{"formula": "Mn2IrS4", "sg": "P4_122", "xc": "DFT-r2SCAN", "nearest neighbours (Ir–S) [Å]": 2.37, "nearest neighbours (Mn–S) [Å]": 2.38}
{"formula": "Y2MnNi3P4", "sg": "P-4m2", "xc": "DFT-r2SCAN", "plasma frequency [eV]": 2.38, "rms Fermi velocity [×10⁵ m/s]": 3.15, "resistivity times mean free path [×10⁻¹⁶ Ω m²]": 30.7, "lowest plasma frequency [eV]": 1.60, "highest plasma frequency [eV]": 2.69, "resistivity times mean free path along best axis [×10⁻¹⁶ Ω m²]": 25.9}
{"formula": "C18H20N2O14S2", "sg": "P-1", "xc": "r2SCAN+rVV10", "calculated band gap [eV]": 1.49}
{"formula": "Ca2PdBi2", "sg": "C2/m", "xc": "r2SCAN+rVV10", "states at the Fermi level [per eV per atom]": 0.38}
{"formula": "Sc3Ni4Si4", "sg": "Immm", "xc": "DFT-r2SCAN", "states at the Fermi level [per eV per atom]": 0.43}
{"formula": "YZrCo2Al", "sg": "Imm2", "xc": "DFT-r2SCAN", "log moment slope with log volume": 3.70, "hydrostatic bulk modulus [GPa]": 106}
{"formula": "Ca3ZnMnO6", "sg": "R-3c", "xc": "GW (G0W0@r2SCAN)", "calculated band gap [eV]": 4.63}
{"formula": "Ba2Ti6O13", "sg": "C2/m", "xc": "r2SCAN+U", "field gradient Vzz (Ba) [×10²¹ V/m²]": 10.1, "field gradient's asymmetry (Ba)": 0.59, "quadrupole coupling size (Ba) [MHz]": 57.6, "highest NQR line (Ba) [MHz]": 30.4}
{"formula": "Ti3Zn", "sg": "Pm-3n", "xc": "DFT-r2SCAN", "largest spin moment within a sphere [μB]": 0.37}
{"formula": "Ca3La5Se8", "sg": "R-3m", "xc": "r2SCAN+rVV10", "interband ε2 (0.5 eV)": 25, "interband ε2 (0.75 eV)": 11, "interband ε2 (1 eV)": 3.4, "interband ε2 (1.25 eV)": 1.8, "interband ε2 (1.5 eV)": 1.3, "interband ε2 (2 eV)": 2.7}
{"formula": "Y4CTe3", "sg": "Cmmm", "xc": "r2SCAN+rVV10", "elastic constant (C11) [GPa]": 124, "elastic constant (C12) [GPa]": 49.7, "elastic constant (C13) [GPa]": 61.5, "elastic constant (C22) [GPa]": 127, "elastic constant (C23) [GPa]": 25.9, "elastic constant (C33) [GPa]": 141}
{"formula": "KSr2IO6", "sg": "P21/c", "xc": "r2SCAN shifted to the HSE06 gap", "refractive index at long wavelengths": 1.75, "electronic permittivity": 3.08, "refractive index at 589 nm": 1.78, "birefringence at long wavelengths": 0.018, "birefringence at 589 nm": 0.019, "Abbe number": 51}
{"formula": "Mg2RuRhAs2", "sg": "Ibam", "xc": "DFT-r2SCAN", "mean Bader basin volume (Mg) [Å³]": 6.2, "mean Bader basin volume (Ru) [Å³]": 18.2, "mean Bader basin volume (Rh) [Å³]": 19.1, "mean Bader basin volume (As) [Å³]": 25.9}
{"formula": "Ni14GaAs", "sg": "P4/mmm", "xc": "DFT-r2SCAN", "field gradient Vzz (Ga) [×10²¹ V/m²]": -0.16, "field gradient's asymmetry (Ga)": 0.00, "quadrupole coupling size (Ga) [MHz]": 0.675, "highest NQR line (Ga) [MHz]": 0.337, "field gradient Vzz (As) [×10²¹ V/m²]": 0.95, "field gradient's asymmetry (As)": 0.00}
{"formula": "LaGdO2I2", "sg": "P4mm", "xc": "r2SCAN+rVV10 shifted to the HSE06 gap", "refractive index at long wavelengths": 2.11, "electronic permittivity": 4.47, "refractive index at 589 nm": 2.17, "birefringence at long wavelengths": 0.091, "birefringence at 589 nm": 0.101, "Abbe number": 27}
{"formula": "KNa2GdBr6", "sg": "R3", "xc": "r2SCAN+rVV10", "quadrupole coupling size (Gd) [MHz]": 16.9, "highest NQR line (Gd) [MHz]": 8.43}
{"formula": "BaMgAgZn2", "sg": "Imm2", "xc": "DFT-r2SCAN", "remark": "metallic, and in good metals electrons carry most of the heat", "bulk over shear modulus": 3.35, "longitudinal sound speed [km/s]": 3.25, "transverse sound speed [km/s]": 1.50, "mean sound speed [km/s]": 1.69, "Debye temperature [K]": 174, "minimum lattice thermal conductivity [W/(m K)]": 0.42}
{"formula": "BaAu10Bi", "sg": "Pmmm", "xc": "DFT-r2SCAN", "resistivity times mean free path along worst axis [×10⁻¹⁶ Ω m²]": 28.4}
{"formula": "Y4ZnGe3", "sg": "Pmm2", "xc": "DFT-r2SCAN", "log moment slope with log volume": -2.27, "hydrostatic bulk modulus [GPa]": 79.3}
{"formula": "Ga4BiAs3", "sg": "P-43m", "xc": "r2SCAN+rVV10", "states at the Fermi level [per eV per atom]": 0.001}
{"formula": "Ti3AlC", "sg": "Pm-3m", "xc": "DFT-r2SCAN", "interband ε2 (0.5 eV)": 23, "interband ε2 (0.75 eV)": 23, "interband ε2 (1 eV)": 18, "interband ε2 (1.25 eV)": 16, "interband ε2 (1.5 eV)": 13, "interband ε2 (2 eV)": 20}
{"formula": "Sr3S2Cl2", "sg": "C2/m", "xc": "r2SCAN+rVV10 shifted to the HSE06 gap", "onset of direct absorption at 1 per μm [eV]": 4.53, "calculated onset above band gap [eV]": 0.26, "onset of direct absorption at 10 per μm [eV]": 4.99, "direct absorption at 589 nm [per μm]": 0.00, "efficiency of an ideal solar cell 0.5 μm thick by direct absorption [%]": 0.0}
{"formula": "Rb2BO2(OH)", "sg": "Pnma", "xc": "DFT-r2SCAN", "quadrupole coupling size (B) [MHz]": 2.43, "highest NQR line (B) [MHz]": 1.32}
{"formula": "Ca3VCl8", "sg": "R-3m", "xc": "r2SCAN+U+rVV10", "quadrupole coupling size (V) [MHz]": 0.117, "highest NQR line (V) [MHz]": 0.025}